Simulation summary

Crystal & Space group & Case & Theory & Computed band gap [eV] \\
\hline
Ni$_5$Si$_3$ & Cmmm, #65 & - & DFT (PBEsol) & 0.00 \\
HfRh$_5$ & Cmmm, #65 & P = 8 GPa & DFT (r2SCAN) & 0.00 \\